With PBE+D3, we obtain for AlInSbBi (Pmm2) (remark: doubtful: it includes the strain energy of another functional's geometry) a mixing energy relative to In2SbBi and Al2SbBi in the P4mm structure of 50.70 meV atom⁻¹.